Simulation summary

[r²SCAN+U, scaled to measurement] cadmium sulphate [P6₂22, hexagonal]: r2SCAN+U-derived photon energy of Mn(II) emission = 2.25 eV
[GGA-PBE] ZrS [P4/nmm]: net spin moment = 0.0 μB per atom
[r²SCAN] Al₁₀Hg₂Mn₇ [P4/nmm, tetragonal]: volume = 15 Å3/atom
[r²SCAN] ScPtSn [P-62m], (10-11) surface: surface formation energy = 1.2 J m-2
[r²SCAN+rVV10] CaLa₂Pt₂(001) surface [Pmmn, orthorhombic]: vacuum work function = 2.8 eV
[r²SCAN+rVV10] AuPtZr [I4mm, tetragonal]: density ρ = 14.97 g/cm^3, energy relative to competing phases = 17 meV/atom, cohesive energy = 6.21 eV/atom, Fermi-level density of states = 0.35 per eV per atom
[r²SCAN+rVV10] AgCuO₂ [C2/m, monoclinic]: ΔH_f = -0.5 eV/atom
[PBE] Cu₃Zn on the Cu(111) substrate at a temperature of 100 °C and a pressure of 10000 Pa (remark: counted from water less hydrogen): O adsorbate energy = 1.06 eV
[r²SCAN] UAl2Si2 [P-3m1]: volume = 20 Å3/atom
[r²SCAN] BaGePt(110) surface [P2₁3, cubic]: vacuum work function = 2.2 eV
[optB86b-vdW] Lu2CCl2 [R-3m]: density ρ = 7.15 g/cm^3, energy relative to competing phases = -42 meV/atom
[r²SCAN+rVV10] Ba₃F₂Se₂ [R3̄m, rhombohedral]: volume = 29 Å3/atom